{"formula": "BaTiO3", "sg": "Amm2", "case": "Rb substituting for Ba, 1 in 8", "xc": "TM", "remark": "doubtful", "net spin moment of the cell [μB]": 0.326, "largest spin moment on one atom [μB]": 0.021}
{"formula": "HfZrSe3Te", "sg": "C2/m", "case": "neutral Se vacancy (next to 2 Hf and 1 Zr), 36-atom cell", "xc": "DFT-PBEsol", "remark": "doubtful", "net spin moment of the cell [μB]": 0.000}
{"formula": "scheelite-type BaMoO4", "case": "substitutional Ti on the Mo site, substituted fraction x = 1/4", "xc": "DFT-PBEsol", "net spin moment of the cell [μB]": 2, "largest spin moment on one atom [μB]": 0.417}
{"formula": "Bi2S2Se", "sg": "Immm", "case": "substitutional As on the Se site, 20% As-doped", "xc": "MN15", "net spin moment of the cell [μB]": 1, "largest spin moment on one atom [μB]": 0.420}
{"formula": "chalcopyrite CuAlSe2", "sg": "I-42d", "case": "substitutional Pd on the Cu site, substituted fraction x = 1/16", "xc": "r2SCAN+rVV10", "net spin moment of the cell [μB]": 1, "largest spin moment on one atom [μB]": 0.491}
{"formula": "MgAgAs-type TiPtGe", "case": "substitutional Lu on the Pt site, 12.5% Lu-doped", "xc": "DFT-HSE06", "net spin moment of the cell [μB]": 3}
{"formula": "SrPb3Ti4O12", "sg": "Amm2", "case": "Sb substituting for Pb (site 1 of 3), 1 in 6", "xc": "DFT-r2SCAN", "remark": "doubtful: the moment doesn't fit the electron count, so bands are partly filled on this k-mesh", "net spin moment of the cell [μB]": 0.778, "largest spin moment on one atom [μB]": 0.148}
{"formula": "NiZnGeO4", "sg": "Cmcm", "case": "substitutional F on the O site (3-fold site), 12.5% F-doped", "xc": "optB88-vdW", "remark": "not the ground state; doubtful: the moment doesn't fit the electron count, so bands are partly filled on this k-mesh", "net spin moment of the cell [μB]": 3.125, "largest spin moment on one atom [μB]": 1.549}
{"formula": "In2NP", "sg": "Cm", "case": "neutral In vacancy defect (site 5 of 6), 36-atom host supercell", "xc": "DFT-PBEsol", "remark": "doubtful: the moment doesn't fit the electron count, so bands are partly filled on this k-mesh", "net spin moment of the cell [μB]": 1.437, "largest spin moment on one atom [μB]": 0.349}
{"formula": "1T-HfTe2", "sg": "P-3m1", "case": "Fe substituting for Hf, 1 in 9", "xc": "DFT-HSE06", "net spin moment of the cell [μB]": 5.13, "largest spin moment on one atom [μB]": 3.728}
{"formula": "Ba2LaTaO6", "sg": "R-3", "case": "P substituting for O, 1 in 18", "xc": "DFT-PBEsol", "remark": "doubtful: the cell isn't fully relaxed", "net spin moment of the cell [μB]": 0.496, "largest spin moment on one atom [μB]": 0.235}
{"formula": "GaAl5N6", "sg": "P3m1", "case": "C substituting for N (site 5 of 6), 5.56% C", "xc": "mBJ", "net spin moment of the cell [μB]": 1, "largest spin moment on one atom [μB]": 0.361}
{"formula": "BiCo2F9", "sg": "P321", "case": "substitutional Cl on the F site (next to 1 Co), substituted fraction x = 1/27", "xc": "DFT-r2SCAN", "remark": "not the ground state", "net spin moment of the cell [μB]": 24, "largest spin moment on one atom [μB]": 3.189}
{"formula": "CaAl2Se4", "sg": "Cccm", "case": "neutral Al interstitial, 28-atom cell", "xc": "SCAN+rVV10", "remark": "doubtful", "net spin moment of the cell [μB]": 0.499, "largest spin moment on one atom [μB]": 0.063}
{"formula": "LiFeW2O8", "sg": "C2/c", "case": "neutral O vacancy (site 3 of 4), 48-atom cell", "xc": "DFT-PBEsol", "remark": "not the ground state", "net spin moment of the cell [μB]": 18, "largest spin moment on one atom [μB]": 3.644}
{"formula": "La3NbO7", "sg": "Cmcm", "case": "substitutional Ca on the La site (4-fold site), 16.7% Ca-doped", "xc": "HISS", "net spin moment of the cell [μB]": 1}